DFT results

[PBEsol] ordered Ge0.25Si0.75O2 (P321, #150): relative energy vs. P3 ordering = 0.058 meV/atom